r2SCAN+SOC run on Ca2MgAu3Al4 in C222, #21, Pb on the Al site (site 1 of 3), sublattice concentration 1/12 finished: DOS within ~0.4 eV of EF = 0.454 states/eV per atom
HSE06 run on LaRh2NiGa4 in R-3m, neutral La vacancy, 32-atom cell finished: DOS within ~0.4 eV of EF = 0.346 states/eV per atom
SG4 run on Ta4CN in C2/m, #12, neutral vacancy on the Ta sublattice (next to 1 C and 2 N), supercell of 36 atoms finished: DOS within ~0.4 eV of EF = 0.334 states/eV per atom
r²SCAN run on MoMnGaC in P-3m1, #164 finished: DOS within ~0.4 eV of EF = 0.412 states/eV per atom, spin polarization near the Fermi level = -23.02 %, largest local spin magnetic moment μ_spin = 2.459 Bohr magnetons
PBEsol run on Ru3Ir2Cu2Al3 in P-1, #2, neutral vacancy on the Ir sublattice, supercell of 30 atoms finished: DOS within ~0.4 eV of EF = 0.888 states/eV per atom
r2SCAN+rVV10 run on LaNiCu11 in P-1, #2 finished: DOS within ~0.4 eV of EF = 0.359 states/eV per atom
BEEF-vdW run on Ba3Pt7Ga2 in C2/m, #12 finished: DOS within ~0.4 eV of EF = 0.386 states/eV per atom
HSE06 run on Ge3Si2C in P3m1, #156, neutral vacancy on the Ge sublattice (next to 3 Ge and 1 Si), supercell of 24 atoms (remark: doubtful) finished: DOS within ~0.4 eV of EF = 0.216 states/eV per atom
r²SCAN run on La2Rh4InSn3 in P-4m2, #115, neutral Rh self-interstitial, supercell of 30 atoms finished: DOS within ~0.4 eV of EF = 0.550 states/eV per atom
LDA run on Mn2PAs in Pmn21, neutral P-on-Mn antisite (site 2 of 2), 32-atom cell finished: DOS within ~0.4 eV of EF = 0.616 states/eV per atom, spin polarization near the Fermi level = -34.08 %, net spin magnetization integrated over the cell = 18.16 Bohr magnetons, largest local spin magnetic moment μ_spin = 2.201 Bohr magnetons
r²SCAN run on CaPdAu in C2/m, #12, neutral vacancy on the Pd sublattice, supercell of 36 atoms finished: DOS within ~0.4 eV of EF = 0.349 states/eV per atom
r²SCAN run on C15 TaCo2, Ru on the Ta site, sublattice concentration 1/8 finished: DOS within ~0.4 eV of EF = 1.165 states/eV per atom, spin polarization near the Fermi level = -17.76 %, net spin magnetization integrated over the cell = 24.28 Bohr magnetons, largest local spin magnetic moment μ_spin = 1.637 Bohr magnetons
LDA+SOC run on B2 PdAl in Pm-3m, #221, Zr on the Pd site, sublattice concentration 1/16 finished: DOS within ~0.4 eV of EF = 0.413 states/eV per atom
optB88-vdW run on Ru6NiAl7 in R-3, #148, Zn on the Al site (next to 1 Ni and 7 Ru), sublattice concentration 1/14 finished: DOS within ~0.4 eV of EF = 0.708 states/eV per atom
PBEsol run on B2 cobalt monoaluminide, Ru on the Co site, sublattice concentration 1/16 finished: DOS within ~0.4 eV of EF = 0.418 states/eV per atom
PBEsol run on Fe4Pt4Ni5 in P-1, #2, Co on the Ni site (next to 4 Fe and 8 Ni), sublattice concentration 1/10 finished: DOS within ~0.4 eV of EF = 0.906 states/eV per atom, spin polarization near the Fermi level = -44.31 %, net spin magnetization integrated over the cell = 33.47 Bohr magnetons, largest local spin magnetic moment μ_spin = 2.926 Bohr magnetons